Calculated properties

DFT (r2SCAN) run on Zn6Ti36CN23 (Cm), NSP calculation finished: formation energy per atom = -1.5 eV/atom
r2SCAN+rVV10 run on CsSnSbTe3 (P2_1/m) finished: theoretical bandgap energy = 0.9 eV
DFT (r2SCAN) run on SrPdCd4(001) (Pmma) finished: surface energy per unit area = 0.7 J m-2
DFT (r2SCAN) run on Ta4C3 (R3m) finished: Ead of O using r²SCAN = -2.669 eV